We ran ωB97M-V/C-PCM//B3LYP-D4 with no outer waters and a literature proton hydration energy on the loss of H⁺ and H2O from the neutral complex [Fe(C3H2O4)(H2O)4] to form [Fe(C3H2O4)(OH)(H2O)2]⁻ in water (ligand, in any protonation state: malonate) (remark: the same calculation in ωB97M-V/SMD missed its lab check) and found that its pK_a at 25 °C is 8.8.

We ran r2SCAN-D4/SMD//B3LYP-D4 with no outer waters and a literature proton hydration energy on the acid dissociation [Hg(NH2OH)(H2O)5]²⁺ ⇌ [Hg(NH2OH)(OH)(H2O)2]⁺ + 2 H2O + H⁺ in water (ligand, in any protonation state: hydroxylamine) (remark: the same calculation in ωB97M-V/SMD missed its lab check; the method's mean absolute error on like measurements is 4.0 log units) and found that its pK_a at 25 °C is -2.2.

We ran ωB97M-V/SMD//B3LYP-D4 with no outer waters and a literature proton hydration energy on the reaction [Au(C2H3N3)(H2O)]⁺(aq) ⇌ [Au(C2H3N3)(OH)](aq) + H⁺(aq) (ligand, in any protonation state: 1,2,4-triazole) (remark: this method missed its lab check; the method's mean absolute error on like measurements is 4.1 log units) and found that its pK_a at 25 °C is 3.5 and its standard Gibbs energy of reaction (ΔrG°) at 25 °C is 20.1 kJ mol⁻¹.

When the aqueous equilibrium [Sn(C2H6O7P2)(OH)(H2O)]⁻ ⇌ [Sn(C2H4O7P2)(H2O)2]²⁻ + H⁺ (ligand, in any protonation state: 1-hydroxyethane-1,1-diphosphonate) is calculated with ωB97M-V/SMD//B3LYP-D4 with 12 explicit outer waters (remark: this method missed its lab check; the method's mean absolute error on like measurements is 1.6 log units), the pK_a at 25 °C is -1.2 and the standard Gibbs energy of reaction (ΔrG°) at 25 °C is -6.6 kJ mol⁻¹.